the reaction AlCl* → Al* + Cl* on Al/Ni-terminated NiAl(110) precovered with 10.7 O per nm², 0.94 nm² cell by rev-vdW-DF2 (remark: this method missed its lab check on clean surfaces' barriers; the surface itself rearranges; only an estimate, as no saddle converged; the clean surface's value is doubtful; the top lies below the separated reactants or products) → transition-state destabilisation relative to the clean surface, both energies referenced to the gas (positive = less stable) -1.53 eV
protonolysis reaction MoCl5 + (CH3)3CNH2 → Mo((CH3)3CNH)Cl4 + HCl in the gas phase by ωB97X-D3(BJ) → 298 K reaction entropy at 1 bar -35.0 J/(mol K), zero-point energy correction to the reaction enthalpy -11.4 kJ/mol
amorphous In-Zn-O with In:Zn = 1:3, Zn atom (neighbours O at 1.91, 1.94 and 1.96 Å; nearest metal Zn at 2.97 Å; 2.37 Å from the defect) at an O vacancy (charge +1; the missing O was bonded to 4 Zn; nearest metals Zn at 1.9 Å, Zn at 2.1 Å, Zn at 2.3 Å, Zn at 2.4 Å and Zn at 3.4 Å) by DFT-r2SCAN (remark: a learned potential made the glass; the structure isn't a minimum in HSE06; it may ionize in a larger cell; this form is never the stable one in HSE06) → atomic s spin population ρ_s in the PAW sphere 0.004 electrons, p-orbital spin population in the atom's PAW sphere 0.006 electrons, atomic d spin population ρ_d within the PAW radius 0.007 electrons
gas-phase dissociative ionization e⁻ + Mo(EtCp)(CO)(NO) → Mo(CO)(NO) + EtCp⁺ + 2 e⁻ by r²SCAN-D4//ωB97X-D3(BJ) (remark: not checked against measurements; the double hybrid and the other functionals disagree; a ground state's spin is unsure) → E_th (thermochemical, 0 K) 12.07 eV
a-InGaZnO (In:Ga:Zn = 1:3:2), O atom (bonded to 1 In, 2 Ga and 1 Zn; to 2 Ga and 1 Zn without the defect; 3.89 Å from the defect) at an O vacancy (charge +2; the missing O was bonded to 3 Ga; nearest metals Ga at 2.3 Å, Ga at 2.6 Å, Ga at 2.8 Å, Ga at 2.8 Å and Zn at 2.9 Å) by DFT-r2SCAN (remark: such values missed their lab check; a learned potential made the glass) → NQCC C_Q for ¹⁷O 4.09 MHz, EFG tensor asymmetry 0.22
AbbA BccB-stacked parallel InSe bilayer, sites lettered from the bottom, anions in capitals, doped by two symmetric gates, carriers at 300 K, atoms held fixed, steps are vacuum above minus below, each extrapolated to the plane midway between the outermost atoms by rev-vdW-DF2 (remark: the same calculation in r2SCAN+rVV10 missed its lab check) → out-of-plane potential step at electron sheet concentration n_s = 3×10¹³ cm⁻² -18.0 mV
aqueous-phase deprotonation step [Cu(OH)3(H2O)] → [Cu(OH)4]⁻ + H⁺ by ωB97M-V/C-PCM//B3LYP-D4 with no outer waters and a literature proton hydration energy (remark: the same calculation in ωB97M-V/SMD missed its lab check) → pKa value at 25 °C 2.4
amorphous InGaZnO4, In atom (bonded to 5 O; 2.17 Å from the defect) at an O vacancy (charge 0; the missing O was bonded to 3 In and 1 Ga; nearest metals In at 1.7 Å, In at 2.2 Å, Ga at 2.2 Å, In at 2.3 Å and Ga at 3.5 Å) by DFT-r2SCAN (remark: not checked against measurements; a learned potential made the glass; it may ionize in a larger cell; with the core hole its sign may differ) → initial-state ΔBE(In 1s) vs. the In mean in the defect-free film 0.28 eV, defect-induced initial-state shift in the In 1s binding energy of the same atom 0.18 eV
chlorine-covered germanium (110) surface, reaction GeH4(g) + Cl* → H* + GeH3Cl(g) (exchange with a surface group; the two bonds swap partners) at a surface Ge atom, 1.36 nm² cell by RPBE//r²SCAN+rVV10 (remark: not checked against measurements; includes the strain of a crowded layer) → activation barrier relative to the adsorbed state 2.33 eV, transition-state energy relative to the separated reactants 2.39 eV, energy barrier of the reverse surface reaction, from adsorbed products 0.75 eV
the aqueous conversion of [HfF3(H2O)5]⁺ (dodecahedral, singlet) to [HfF3(H2O)3]⁺ (octahedral, singlet), balanced by liquid water by ωB97M-V/SMD//B3LYP-D4 with no outer waters (remark: not checked against measurements; a structure keeps a stray imaginary mode) → standard ΔG at 25 °C 1.0 kJ/mol
wz-Al0.67Sc0.33N with a cation-site Ga concentration of 8.33%, (0001) film at -1% biaxial strain, one quasi-random Al28Sc16Ga4N48 cell, uniform polarization reversal through the layered hexagonal structure by DFT (LDA) → ½ΔP on switching, c-axis component 117.7 μC/cm²
gas-phase dissociative electron attachment e⁻ + MoMeCl3 → MoCl3 + CH3⁻ by PBE0-D3(BJ)//ωB97X-D3(BJ) (remark: not checked against measurements) → E_th (thermochemical, 0 K) 2.34 eV
a-InGaZnO (In:Ga:Zn = 1:3:6), Zn atom (neighbours O at 1.92, 1.98, 2.15, 2.22 and 2.30 Å; nearest metal Ga at 2.80 Å; 3.67 Å from the defect) at interstitial H (charge +1; as a hydroxyl; nearest metals Zn at 2.4 Å, Ga at 2.4 Å, Ga at 2.5 Å, Ga at 2.5 Å and Zn at 2.6 Å) by DFT-r2SCAN (remark: not checked against measurements; a learned potential made the glass; includes a lasting rearrangement of the glass; without the cell's charged background, about 0.2 eV higher per unit of positive charge; with the core hole its sign may differ) → initial-state ΔBE(Zn 1s) vs. the Zn mean in the defect-free film -0.32 eV, defect-induced initial-state shift in the Zn 1s binding energy of the same atom 0.26 eV
WSe2 (tungsten(IV) selenide) in No. 194, 2H polytype, in tension along [0001], other stresses relaxed by rev-vdW-DF2 (remark: the same calculation in r2SCAN+rVV10 missed its lab check) → ideal tensile strength σ_ideal at the first Cauchy stress maximum 1.80 GPa
gas-phase reaction NbCl5(py) → NbCl5 + pyridine, py: pyridine by CCSD(T)//PBE0-D3(BJ) (remark: not checked against measurements) → bond dissociation enthalpy at 298 K 116.4 kJ/mol
H-covered Si(001)-2×1, strained by +1.5% in its plane, reaction H(g) + H* → H2(g) (abstraction by a radical) at a surface Si atom, 2.44 nm² cell by rev-vdW-DF2//r²SCAN+rVV10 (remark: not checked against measurements) → reaction energy with both reactants and products at infinite separation -1.29 eV, reaction energy from separated reactants to adsorbed products, before desorption -1.33 eV, energy cost of desorbing the gaseous product from the surface 0.05 eV
interstitial C at the coincidence interface of tetragonal WSi2(110) with N-terminated TiN(111), one solute atom per 0.71 nm², matched at 4:9 surface cells, rotated by 0.2°, TiN strained by 1.2% and 0.4% by DFT-r2SCAN (remark: not checked against measurements; an idealized interface, with no sites tried inside the TiN) → bulk-to-free-surface segregation energy of an interstitial solute, bulk WSi2 to WSi2 fracture surface (negative ⇒ segregation favoured) -4.38 eV
surface step H2O* + Cl* ⟶ HCl* + OH* on NbSi2(10-12) terminated by Si by harmonic transition-state theory on RPBE//rev-vdW-DF2 → base-10 logarithm of the per-site forward rate constant in s⁻¹ at 200 °C and unit coverages 4.6, base-10 logarithm of the per-site forward rate constant in s⁻¹ at 300 °C and unit coverages 5.7, base-10 logarithm of the per-site forward rate constant in s⁻¹ at 400 °C and unit coverages 6.6, base-10 logarithm of the per-site reverse rate constant in s⁻¹ at 300 °C and unit coverages 7.4
F on O's site in amorphous In-Zn oxide (In:Zn = 5:1), at an O site originally bonded to In at 2.04 Å, In at 2.11 Å, In at 2.15 Å by DFT-r2SCAN (remark: a learned potential made the glass; not checked against measurements; one site in one model) → energy change on filling the oxygen vacancy from ½F2 (charge 0 before and +1 after, Fermi level at the conduction band edge, negative if favourable) -5.34 eV, energy change on filling the oxygen vacancy from ½F2 (charge +2 before and +1 after, Fermi level at the conduction band edge, negative if favourable) -4.30 eV
gas-phase reaction [Sc(OtBu)3]2 → 2 Sc(OtBu)3 by ωB97M-V//PBE0-D3(BJ) (remark: not checked against measurements) → ΔH_diss(298 K) 304.5 kJ/mol, Gibbs free energy of reaction at 298 K and 1 bar 220 kJ/mol, Gibbs free energy of reaction at 500 K and 1 bar 161 kJ/mol, Gibbs free energy of reaction at 700 K and 1 bar 102 kJ/mol
wurtzite AlN with Lu on 25% of the cation sites, stress-free, one quasi-random Al36Lu12N48 cell, lowest unconstrained path found for polarization reversal in 48 formula units by r²SCAN+rVV10 → V/N_cation at the transition state 23.79 Å^3, ratio of lattice constants c/a at the transition state 1.573, calculated band gap (at the transition state) 3.44 eV
the gas-phase reaction Sn(GeH3)Cl3 → SnCl3 + GeH3 by PBE0-D3(BJ) → bond dissociation enthalpy at 298 K 252.0 kJ/mol, entropy of reaction, ΔS_rxn (T = 298 K, P = 1 bar) 164 J/(mol K)
hydroxylated α-Al2O3(0001), with 15.3 bridging OH per nm², surface O atom (bonded to H and 2 Al, and to Al of the adsorbate; 0.1 Å above the adsorbate-free surface's top heavy atom) beside the adsorbed product of the step O-H* + O-AlMeCl* → (O)2AlCl* + CH4 (earlier: AlMe2Cl monomer binds at O-H and loses Me as CH4), coverage 0.73 per nm² by HSE06 ΔSCF on r²SCAN+rVV10 geometries (remark: its lab check passed, but had no case like this; the product may have lower forms) → O 1s BE (vs. E_vac of the adsorbate-free surface, one-point calibration to experiment) 537.22 eV, O 1s relative binding energy (substrate line set to zero) 3.07 eV
Al3Sc (scandium trialuminide) in No. 221, hydrogen trapped by the scandium vacancy, H next to 4 Al and 1 Sc by PBEsol on rescaled r²SCAN geometries (remark: not checked against measurements) → ZPE-uncorrected E_bind(H_i–vacancy) with attraction taken as positive 0.17 eV, energy released when the vacancy captures an interstitial H atom (positive if exothermic, with r²SCAN zero-point correction) 0.22 eV
gaseous CF3COMe⁺, doublet, cation of: 1,1,1-trifluoroacetone by ωB97X-D3(BJ) → lowest Hirshfeld spin population on one C atom that bears no H 0.09, highest Hirshfeld spin population on one C atom that bears no H 0.23, Hirshfeld spin population on the O atom 0.37, minimum F atomic spin population (Hirshfeld) 0.06, maximum Hirshfeld N_α − N_β on one F atom 0.08
a free-standing (111) film of 5 cation layers cut from polar orthorhombic (Pca21) ZrO2, polar axis c, with 4 H2O taken up on each face per 46 Å² cell by r²SCAN+rVV10 (remark: not checked against measurements) → interlayer spacing between cation layers 1 and 2 (numbered from the positively polarized surface) 2.996 Å, interlayer spacing between cation layers 2 and 3 (numbered from the positively polarized surface) 2.988 Å, interlayer spacing between cation layers 3 and 4 (numbered from the positively polarized surface) 2.986 Å, interlayer spacing between cation layers 4 and 5 (numbered from the positively polarized surface) 2.971 Å
AlN (wurtzite, overall cation-site occupancy: Mg 12.5%, Hf 12.5%, adjacent basal planes filled with dopants in turn), stress-free, Al36Mg6Hf6N48 cell by DFT-HSE06 → static dielectric tensor component ε_11 = ε_22 at constant strain (3 ∥ c) 8.65, clamped static relative permittivity along the c axis 9.62
CH3N(C)CH2CH2N(C)CH3(ads) → CH3N(C)CH2CH2N(C)CH2(ads) + H(ads) on CoAl(110) with mixed Al/Co termination by r²SCAN+rVV10//rev-vdW-DF2 (remark: the same calculation in rev-vdW-DF2 missed its lab check; the slab's lower magnetic state isn't used) → E_TS − E_IS, with the adsorbed reactant as initial state 1.26 eV
oxygen vacancy in a TiN(001)/a-Al2O3/TiN(001) electrode stack, 2.2 Å from the electrode's outer plane at interface 1, at a site bonded to 3 Al + 1 Ti, 8.6×10¹³ per cm² by DFT-HSE06 (remark: one site in one model) → ΔN_Bader of the electrode due to the defect (positive for electrons gained) 0.16
reaction Ir(MeCp)(chd)* → Ir(cyclo[CH2CHCHCHCHCH])(MeCp)* + H* on Ir(111) precovered with 5.0 O per nm², 1.61 nm² cell, chd: 1,3-cyclohexadiene by RPBE//rev-vdW-DF2 (remark: any barrier to entering the layer is left out) → TS energy vs. gas-phase reactant 0.36 eV
initially unpassivated copper (110) surface with iodine adsorbed to an areal density of 5.6 atoms/nm², removal of one surface atom as CuI(g), 0.72 nm² cell by RPBE//r²SCAN+rVV10 (remark: not checked against measurements; an upper bound) → energy cost of removal at the easiest site found, with any ligands abstracted from the surface 2.47 eV
Ti in place of Hf at the 180° domain wall on (100) in polar orthorhombic (Pca21) HfO2, with the tetragonal pattern kept and the polar layers in register, charge 0, defect at (0, 0, 0) of the non-polar parent's cell, one defect per 51 Å² of wall, wall moving with oxygen staying in its cation tetrahedron by LDA on r²SCAN+rVV10 geometries (remark: not checked against measurements; the fixed cell favours places midway through a step; depends on the cell's width) → easier-direction activation barrier for a domain-wall step across the defect 0.371 eV, domain-wall step barrier through the defect, harder direction 0.372 eV, E_a for domain-wall motion past the defect (overall, easy direction) 0.455 eV, overall DW propagation barrier across the defect site (harder direction) 0.456 eV